We ran MACE-MPA-0 (machine-learned potential) on C4Cs2CuIrRb2 (P3m1) and found that its average volume per atom is 27.4 Å³ per atom.